First-principles data

[the Boltzmann equation for a metal (r2SCAN, scaled by Ziman's formula, with PBEsol's spin-orbit correction)] tetragonal ScGeSb (P4/nmm), spin-orbit: if heavy: phonon-limited resistivity at 77 K by Ziman's formula in r2SCAN, with any correction for spin-orbit coupling = 6.51 μΩ cm
[the Boltzmann equation for a metal (r2SCAN, scaled by Ziman's formula, with PBEsol's spin-orbit correction)] rhombohedral LuHf₂B₂N₂ (R3̄m), spin-orbit: if heavy: phonon-limited resistivity at 77 K by Ziman's formula in r2SCAN, with any correction for spin-orbit coupling = 1.02 μΩ cm
[the Boltzmann equation for a metal (r2SCAN, scaled by Ziman's formula, with PBEsol's spin-orbit correction)] CsSc4SbS4 (P-6m2), spin-orbit: if heavy: phonon-limited resistivity at 77 K by Ziman's formula in r2SCAN, with any correction for spin-orbit coupling = 7.99 μΩ cm
[the Boltzmann equation for a metal (r2SCAN, scaled by Ziman's formula, with PBEsol's spin-orbit correction)] orthorhombic Ta₂WRe intermetallic (Cmmm), spin-orbit: if heavy: phonon-limited resistivity at 77 K by Ziman's formula in r2SCAN, with any correction for spin-orbit coupling = 1.02 μΩ cm
[the Boltzmann equation for a metal (r2SCAN, scaled by Ziman's formula, with PBEsol's spin-orbit correction)] HfN (P63/mmc), spin-orbit: if heavy: phonon-limited resistivity at 77 K by Ziman's formula in r2SCAN, with any correction for spin-orbit coupling = 3.60 μΩ cm
[the Boltzmann equation for a metal (r2SCAN, scaled by Ziman's formula, with PBEsol's spin-orbit correction)] orthorhombic tantalum tungsten molybdenum boride (Ta₅W₂Mo₂B₂) (Cmmm), spin-orbit: if heavy: phonon-limited resistivity at 77 K by Ziman's formula in r2SCAN, with any correction for spin-orbit coupling = 1.12 μΩ cm
[the Boltzmann equation for a metal (r2SCAN, scaled by Ziman's formula, with PBEsol's spin-orbit correction)] tetragonal calcium hafnium antimonide (CaHfSb) (P4/nmm), spin-orbit: if heavy: phonon-limited resistivity at 77 K by Ziman's formula in r2SCAN, with any correction for spin-orbit coupling = 4.99 μΩ cm
[the Boltzmann equation for a metal (r2SCAN, scaled by Ziman's formula, with PBEsol's spin-orbit correction)] MAX-phase Ta₂GaC, spin-orbit: if heavy: phonon-limited resistivity at 77 K by Ziman's formula in r2SCAN, with any correction for spin-orbit coupling = 3.34 μΩ cm
[the Boltzmann equation for a metal (r2SCAN, scaled by Ziman's formula, with PBEsol's spin-orbit correction)] trigonal hafnium zirconium aluminum carbide (Hf₄ZrAl₃C₇) (P3m1): phonon-limited resistivity at 77 K by Ziman's formula in r2SCAN, with any correction for spin-orbit coupling = 2.87 μΩ cm
[the Boltzmann equation for a metal (r2SCAN, scaled by Ziman's formula, with PBEsol's spin-orbit correction)] trigonal yttrium thorium hydride (YTh₂H₆) (P3̄m1), spin-orbit: if heavy: phonon-limited resistivity at 77 K by Ziman's formula in r2SCAN, with any correction for spin-orbit coupling = 1.95 μΩ cm
[the Boltzmann equation for a metal (r2SCAN, scaled by Ziman's formula, with PBEsol's spin-orbit correction)] Zr2TlC (R-3m), spin-orbit: if heavy: phonon-limited resistivity at 77 K by Ziman's formula in r2SCAN, with any correction for spin-orbit coupling = 2.44 μΩ cm
[the Boltzmann equation for a metal (r2SCAN, scaled by Ziman's formula, with PBEsol's spin-orbit correction)] rhombohedral titanium thallium carbide (Ti₂TlC) (R3̄m): phonon-limited resistivity at 77 K by Ziman's formula in r2SCAN, with any correction for spin-orbit coupling = 1.68 μΩ cm
[the Boltzmann equation for a metal (r2SCAN, scaled by Ziman's formula, with PBEsol's spin-orbit correction)] HfSiTe (P4/nmm), spin-orbit: if heavy: phonon-limited resistivity at 77 K by Ziman's formula in r2SCAN, with any correction for spin-orbit coupling = 2.11 μΩ cm
[the Boltzmann equation for a metal (r2SCAN, scaled by Ziman's formula, with PBEsol's spin-orbit correction)] cubic HfAl₂ intermetallic (Fd3̄m), spin-orbit: if heavy: phonon-limited resistivity at 77 K by Ziman's formula in r2SCAN, with any correction for spin-orbit coupling = 4.57 μΩ cm
[the Boltzmann equation for a metal (r2SCAN, scaled by Ziman's formula, with PBEsol's spin-orbit correction)] Rb3Au3Zn4 (P-3m1): phonon-limited resistivity at 77 K by Ziman's formula in r2SCAN, with any correction for spin-orbit coupling = 5.05 μΩ cm
[the Boltzmann equation for a metal (r2SCAN, scaled by Ziman's formula, with PBEsol's spin-orbit correction)] trigonal scandium hafnium nitride (Sc₂HfN₃) (P3̄m1): phonon-limited resistivity at 77 K by Ziman's formula in r2SCAN, with any correction for spin-orbit coupling = 0.77 μΩ cm
[the Boltzmann equation for a metal (r2SCAN, scaled by Ziman's formula, with PBEsol's spin-orbit correction)] rhombohedral LuYAsTe (R3m), spin-orbit: if heavy: phonon-limited resistivity at 77 K by Ziman's formula in r2SCAN, with any correction for spin-orbit coupling = 4.51 μΩ cm
[the Boltzmann equation for a metal (r2SCAN, scaled by Ziman's formula, with PBEsol's spin-orbit correction)] Ta2ZnAl5 (P4/mmm), spin-orbit: if heavy: phonon-limited resistivity at 77 K by Ziman's formula in r2SCAN, with any correction for spin-orbit coupling = 3.23 μΩ cm
[the Boltzmann equation for a metal (r2SCAN, scaled by Ziman's formula, with PBEsol's spin-orbit correction)] Hf3InN (Cmcm), spin-orbit: if heavy: phonon-limited resistivity at 77 K by Ziman's formula in r2SCAN, with any correction for spin-orbit coupling = 5.48 μΩ cm
[the Boltzmann equation for a metal (r2SCAN, scaled by Ziman's formula, with PBEsol's spin-orbit correction)] cubic V₂MoRe intermetallic (Fm3̄m), spin-orbit: if heavy: phonon-limited resistivity at 77 K by Ziman's formula in r2SCAN, with any correction for spin-orbit coupling = 0.50 μΩ cm
[the Boltzmann equation for a metal (r2SCAN, scaled by Ziman's formula, with PBEsol's spin-orbit correction)] LuScTe2 (P-3m1), spin-orbit: if heavy: phonon-limited resistivity at 77 K by Ziman's formula in r2SCAN, with any correction for spin-orbit coupling = 9.28 μΩ cm
[the Boltzmann equation for a metal (r2SCAN, scaled by Ziman's formula, with PBEsol's spin-orbit correction)] tetragonal Ta₂VRe₂ intermetallic (I4mm): phonon-limited resistivity at 77 K by Ziman's formula in r2SCAN, with any correction for spin-orbit coupling = 0.60 μΩ cm
[the Boltzmann equation for a metal (r2SCAN, scaled by Ziman's formula, with PBEsol's spin-orbit correction)] tetragonal radium barium niobium oxide (RaBa₄Nb₂O₉) (I4mm), spin-orbit: if heavy: phonon-limited resistivity at 77 K by Ziman's formula in r2SCAN, with any correction for spin-orbit coupling = 2.73 μΩ cm
[the Boltzmann equation for a metal (r2SCAN, scaled by Ziman's formula, with PBEsol's spin-orbit correction)] hexagonal Pt₂HfAl intermetallic (P6₃/mmc), spin-orbit: if heavy: phonon-limited resistivity at 77 K by Ziman's formula in r2SCAN, with any correction for spin-orbit coupling = 3.85 μΩ cm
[the Boltzmann equation for a metal (r2SCAN, scaled by Ziman's formula, with PBEsol's spin-orbit correction)] YTa2C3 (P-3m1), spin-orbit: if heavy: phonon-limited resistivity at 77 K by Ziman's formula in r2SCAN, with any correction for spin-orbit coupling = 4.33 μΩ cm
[the Boltzmann equation for a metal (r2SCAN, scaled by Ziman's formula, with PBEsol's spin-orbit correction)] hexagonal BaAu₂ intermetallic (P6/mmm), spin-orbit: if heavy: phonon-limited resistivity at 77 K by Ziman's formula in r2SCAN, with any correction for spin-orbit coupling = 4.66 μΩ cm
[the Boltzmann equation for a metal (r2SCAN, scaled by Ziman's formula, with PBEsol's spin-orbit correction)] trigonal Lu₃B₃N (P3̄m1), spin-orbit: if heavy: phonon-limited resistivity at 77 K by Ziman's formula in r2SCAN, with any correction for spin-orbit coupling = 1.99 μΩ cm
[the Boltzmann equation for a metal (r2SCAN, scaled by Ziman's formula, with PBEsol's spin-orbit correction)] Mg4PdPtAg2 (P4/mmm), spin-orbit: if heavy: phonon-limited resistivity at 77 K by Ziman's formula in r2SCAN, with any correction for spin-orbit coupling = 1.14 μΩ cm
[the Boltzmann equation for a metal (r2SCAN, scaled by Ziman's formula, with PBEsol's spin-orbit correction)] Ta2WTc (Fm-3m), spin-orbit: if heavy: phonon-limited resistivity at 77 K by Ziman's formula in r2SCAN, with any correction for spin-orbit coupling = 0.77 μΩ cm
[the Boltzmann equation for a metal (r2SCAN, scaled by Ziman's formula, with PBEsol's spin-orbit correction)] tetragonal scandium bismuth telluride (Sc₅Bi₄Te) (I4/m): phonon-limited resistivity at 77 K by Ziman's formula in r2SCAN, with any correction for spin-orbit coupling = 4.18 μΩ cm
[the Boltzmann equation for a metal (r2SCAN, scaled by Ziman's formula, with PBEsol's spin-orbit correction)] hexagonal hafnium indium gallium carbide (Hf₄InGaC₂) (P6̄m2), spin-orbit: if heavy: phonon-limited resistivity at 77 K by Ziman's formula in r2SCAN, with any correction for spin-orbit coupling = 2.72 μΩ cm
[the Boltzmann equation for a metal (r2SCAN, scaled by Ziman's formula, with PBEsol's spin-orbit correction)] monoclinic indium telluride (In₅Te₆) (C2/m): phonon-limited resistivity at 77 K by Ziman's formula in r2SCAN, with any correction for spin-orbit coupling = 8.38 μΩ cm